DFT results

Compound  Symmetry  Method  Remark  Density ρ [g/cm3]
ZrTe2S6  C2/m, monoclinic  r2SCAN+rVV10  -  4.06
Ni2CuGa  Fm-3m, cubic  r2SCAN  elastically unstable  9.19
K3Re2NCl10  I4/mmm, tetragonal  r2SCAN+rVV10  -  3.45
La3Pt8Al  R3m, rhombohedral  r2SCAN  -  14.1
ordered SrPt2Sb0.5As1.5  P-4m2, tetragonal  r2SCAN  -  10.4
C14H10CdN2O5  P2/c, monoclinic  r2SCAN+rVV10  -  2.12
Ba2PtSi  P21/m, monoclinic  r2SCAN  elastically unstable  6.60
PrTiGe  P4/nmm  r2SCAN  -  6.25